Simulation summary

## cobalt disilicide, open [11-2] step on the (111) surface, unreconstructed fluorite lattice, single-height step modelled by a stepped (153) surface, terraces 5.6 Å across capped by a whole Si-Co-Si triple layer, third most favourable edge in PBEsol with chemical potentials halfway between their limits, 4-coordinate Co as the most undercoordinated atom, 1 Si atom missing per repeat compared with the bulk and terraces
PBEsol results
remark: the same calculation in r2SCAN+rVV10 missed its lab check
step formation energy per period (chemical potentials midway between the pure elements' limits): 2258 meV
step formation energy per length (chemical potentials midway between the pure elements' limits): 347.0 meV/Å
step formation energy per period (Co-rich, at pure Co's chemical potential): 1820 meV
step formation energy per period (Si-rich, at pure Si's chemical potential): 2696 meV

## nickel disilicide, close-packed step with a triangular microfacet (type B) between (111) terraces, fluorite structure, unreconstructed, full Si-Ni-Si trilayer termination, stoichiometric single-layer step on vicinal (221), terrace width 11.0 Å, most stable edge in PBEsol at midpoint chemical potentials, lowest-coordinated edge atom 6-fold Ni
r2SCAN+rVV10 on rescaled PBEsol geometries results
remark: this method missed its lab check
step formation energy per period: 355 meV
step formation energy per length: 93.4 meV/Å